Simulation summary

Within DFT-PBE, cesium tin iodide (Cs2SnI6) (Fm-3m, #225) (+1% biaxial strain in the (110) plane) is found to have a volumetric mass density of 4.300 g/cm³, a mean nearest-neighbour distance of 3.205 Å, a shortest I–neighbor distance in the first coordination shell of 2.911 Å, a maximum distance from I to its first-shell neighbors of 2.915 Å and a perpendicular strain ε⊥ along the (110) normal of -0.650 %.